Computed values

Task: estimate the DFT (r2SCAN) result for CaGe3LiSr (space group Fmmm, no. 69).
Answer: B0 46 GPa

Q: What does r²SCAN+rVV10 give for InSbS3 (space group P21/m)?
A: The V/N is 24 A^3/atom.

Task: estimate the r²SCAN+rVV10 result for NdZnAsO (space group P4/nmm).
Answer: rigidity modulus 44 GPa and Young modulus 112 GPa

Q: What does DFT (r2SCAN) give for the (001) surface of In2SeSn (space group I-42d, no. 122)?
A: The surface energy γ is 0.5 J m-2.

Q: What does DFT (r2SCAN) give for CoTc3 (space group P63/mmc, no. 194) (remark: the magnetic order is undecided)?
A: The total magnetic moment per atom is 0.2 Bohr magnetons per atom.

Task: estimate the DFT (r2SCAN) result for In2Ni2Th (space group P21/m, no. 11).
Answer: total magnetic moment per atom 0.0 Bohr magnetons per atom

Task: estimate the DFT (r2SCAN) result for CoScTe (space group F-43m, no. 216).
Answer: B0 121 GPa

Task: estimate the DFT (r2SCAN) result for AsCuGeHf (space group P4/nmm, no. 129).
Answer: formation energy from the elements -0.6 eV/atom

Task: estimate the DFT (r2SCAN) result for CCo3GeLa (space group P6/mmm, no. 191).
Answer: largest atom-resolved magnetic moment 0.82 μ_B, magnetisation μ0M 0.00 T, absolute value of the spin polarization at EF 0.00 % and ferromagnetic stabilization energy relative to the lowest competing magnetic order -37 meV per magnetic atom

Task: estimate the DFT (r2SCAN) result for the (113) surface of Au2Ni4Si7 (space group C2/m, no. 12) (no spin).
Answer: surface energy γ 1.5 J m-2

Task: estimate the r²SCAN+rVV10 result for the (311) surface of thiospinel Cr2MgS4.
Answer: surface energy γ 1.1 J m-2

Q: What does DFT (r2SCAN) give for Nb8Mn (space group I4/mmm)?
A: The V/N is 18 A^3/atom.

Q: What does AFQMC on cohesion (with the RPA's size correction) give for Ge3LiSbTe5 (space group Cm, no. 8)?
A: The AFQMC atomization energy per atom is 3.053 eV/atom and the fraction of the cohesive energy due to electron correlation is 67 %.

Q: What does DFT (r2SCAN) give for brownmillerite Al2Ca2O5?
A: The theoretical E_gap is 4.3 eV.

In the lab, Si (Fd-3m) shows a cohesive energy of 4.64 eV per atom (at 0 K).
Task: estimate the diffusion Monte Carlo on cohesion (with LDA's fixed nodes) result for diamond cubic Si.
Answer: E_coh (DMC) 4.64 eV/atom

Task: estimate the hybrid DFT (HSE06) result for Ag2GaInSe2Te2 (space group C2, no. 5).
Answer: theoretical smallest valence-to-conduction band separation at the same k-point 1.15 eV

Task: estimate the DFT (r2SCAN) result for the (110) surface of Mn5Co3 (space group Cmmm).
Answer: workfunction 3.9 eV

Q: What does DFT (r2SCAN) give for K2NaAlO3 (space group C2/m)?
A: The formation energy from the elements is -2.2 eV/atom.

Q: What does hybrid DFT (HSE06) give for CdAsP (space group I212121)?
A: The formation energy from the elements is -0.1 eV/atom.

Task: estimate the DFT (r2SCAN) result for V3Si2O8 (space group Cmce).
Answer: crystallographic density Dx 4.30 g/cm^3, ΔE vs. competing phases 15 meV atom⁻¹ and cohesive energy (E_coh) 6.30 eV/atom

Q: What does DFT (r2SCAN) give for Hg2S3Zn (space group Cmc21, no. 36)?
A: The r2SCAN electronic dielectric constant is 7.60.

Task: estimate the DFT (r2SCAN) result for SrCa(O2)2 (space group C2/m).
Answer: formation energy from the elements -2.1 eV/atom

Q: What does r²SCAN+rVV10 give for Hg2CdTeS2 (space group Cmc21)?
A: The formation energy from the elements is -0.3 eV/atom.

Task: estimate the DFT (r2SCAN) result for Li2MgN2Zn (space group I-42d, no. 122).
Answer: rigidity modulus 90 GPa and Young modulus 215 GPa